Simulation summary

compound  space group  method  N(E) within ~0.2 eV of EF [states/eV per atom]
Cu4PdSb  #216  OFR2  0.396